Computed values

crystal	case	functional	remark	total energy relative to the perovskite end members (0.75 CaTiO3 + 0.25 CaHfO3) [meV per formula unit]
perovskite-type CaTiO3 in which hafnium replaces 2 of the titanium atoms in 8 formula units	a single unstressed quasi-random cell	PBEsol	not checked against measurements	54.7